Simulation summary

We ran DFT (PBEsol) on Sr₂Ni₄Si₃ (I-4m2) (remark: doubtful) and found that its density of states within about 0.2 eV of the Fermi energy is 0.805 states/eV per atom.
We ran r2SCAN meta-GGA on cubic perovskite BaFeO₃ and found that its density of states within about 0.2 eV of the Fermi energy is 0.131 states/eV per atom, its spin polarization P close to the Fermi level is 70.94 % and its highest spin moment of any atom is 3.455 μB.
We ran HSE12s on CeFeGe₂ (Cmcm) (remark: doubtful: it relaxed to a cell whose proportions differ from the given one's by over 8%) and found that its density of states within about 0.2 eV of the Fermi energy is 0.411 states/eV per atom.
We ran DFT (PBEsol) on Nb₃Hf₃GeSi₂ (P-62m) and found that its density of states within about 0.2 eV of the Fermi energy is 0.515 states/eV per atom.
We ran HSE06 hybrid DFT on ZrCoCu₄ (F-43m) and found that its density of states within about 0.2 eV of the Fermi energy is 0.407 states/eV per atom, its spin polarization P close to the Fermi level is -23.31 % and its highest spin moment of any atom is 2.019 μB.
We ran DFT-LDA on NiCu2Al4 (Cmmm) and found that its density of states within about 0.2 eV of the Fermi energy is 0.189 states/eV per atom.
We ran r2SCAN meta-GGA on ordered HgSe₀.₈Te₀.₂ (Immm) (remark: doubtful) and found that its density of states within about 0.2 eV of the Fermi energy is 0.454 states/eV per atom.
When GaBi (I4/m) is calculated with r2SCAN meta-GGA, the density of states within about 0.2 eV of the Fermi energy is 0.469 states/eV per atom.
When Hf4Si2CO (P-3m1) is calculated with DFT-LDA, the density of states within about 0.2 eV of the Fermi energy is 0.344 states/eV per atom.
When Mo₃Ir₂Cu₃ (R32) is calculated with r2SCAN meta-GGA, the density of states within about 0.2 eV of the Fermi energy is 0.682 states/eV per atom.
When AlNi (C2/m) is calculated with DFT-LDA, the density of states within about 0.2 eV of the Fermi energy is 0.398 states/eV per atom.
We ran DFT-LDA on Zr2Si (I4/mcm) and found that its density of states within about 0.2 eV of the Fermi energy is 0.548 states/eV per atom.
We ran r2SCAN meta-GGA on CuFeSb (P4/nmm) and found that its density of states within about 0.2 eV of the Fermi energy is 0.380 states/eV per atom, its spin polarization P close to the Fermi level is -22.86 %, its isotropic shear modulus μ (Hill approximation) is 45.33 GPa, its isotropic Young's modulus in the Voigt–Reuss–Hill (VRH) scheme is 119.0 GPa, its stiffness matrix element C11 is 151.4 GPa and its stiffness matrix element C12 is 99.58 GPa.
We ran DFT-LDA on NbTiS2Se2 (R3m) (at 3 GPa) and found that its density of states within about 0.2 eV of the Fermi energy is 0.675 states/eV per atom.
When Mg₆NiGa₂ (P-62m) is calculated with r2SCAN meta-GGA (remark: doubtful), the density of states within about 0.2 eV of the Fermi energy is 0.351 states/eV per atom.
We ran HSE06 hybrid DFT on Ca₅PdCu₄ (P4/mmm) (in the Ca₅PdAg₄ lattice) and found that its density of states within about 0.2 eV of the Fermi energy is 0.485 states/eV per atom.
When MnCo2Ge (Fm-3m) (-1.6% biaxial strain in the (001) plane) is calculated with DFT (PBEsol), the density of states within about 0.2 eV of the Fermi energy is 0.320 states/eV per atom, the average electron speed at the Fermi level is 5.004 10⁵ m/s, the spin polarization P close to the Fermi level is 92.42 %, the highest spin moment of any atom is 2.980 μB, the energy relative to the unstrained structure is 4.947 meV atom⁻¹ and the mean biaxial stress (tension positive) is -4.295 GPa. In experiments on unstrained MnCo2Ge (Fm-3m), the ordered moment is 3.61 μB (for Mn, spin moment, neutron scattering).
We ran DFT (PBEsol) on Sr₃N₂ (P-3m1) and found that its density of states within about 0.2 eV of the Fermi energy is 0.861 states/eV per atom.
We ran DFT (PBEsol) on Ta₂Mn₃Al (P4/mmm) (under biaxial strain of -3.6% in the (110) plane, other dimensions fixed) and found that its density of states within about 0.2 eV of the Fermi energy is 0.875 states/eV per atom, its spin polarization P close to the Fermi level is -62.27 %, its highest spin moment of any atom is 0.750 μB, its energy relative to the unstrained structure is 62.95 meV atom⁻¹ and its mean biaxial stress (tension positive) is -22.46 GPa.
When ordered BaIn₂.₅Al₁.₅ (P-4m2) (pressure: 2 GPa) is calculated with r2SCAN meta-GGA, the density of states within about 0.2 eV of the Fermi energy is 0.242 states/eV per atom.
When Ir₄N (Pm-3m) is calculated with DFT-LDA, the density of states within about 0.2 eV of the Fermi energy is 1.363 states/eV per atom.
When HfCrNb2C4 (C2/m) is calculated with DFT (PBEsol), the density of states within about 0.2 eV of the Fermi energy is 0.377 states/eV per atom, the spin polarization P close to the Fermi level is 11.40 % and the highest spin moment of any atom is 1.829 μB.
When BaSrTaNbO₆ (F-43m) is calculated with SCAN+rVV10, the density of states within about 0.2 eV of the Fermi energy is 0.257 states/eV per atom.
When NbMo2Ni (R-3m) is calculated with r2SCAN-L, the density of states within about 0.2 eV of the Fermi energy is 0.989 states/eV per atom and the average electron speed at the Fermi level is 3.942 10⁵ m/s.